compound; space group; theory; ΔE_f [eV atom⁻¹]; experimental value
Na4CdSb2; #166; r²SCAN+rVV10; -0.44; -
CsSnH3; Cm; r²SCAN+rVV10; -0.14; -
SrPd2Ge; #194; r²SCAN; -0.69; -
Pb2SnIF5; #8; r²SCAN+rVV10; -2.26; -
Li4BaSn4Te7; P-3m1; r²SCAN; -0.80; -
CaMgSn2O6; #146; r²SCAN; -2.37; -
TmIrSn; #189; r²SCAN; -0.93; -
barium diazide; #12; HSE06; -0.02; Ba(N3)2 (P21/m): formation enthalpy = -5.3 kcal/mol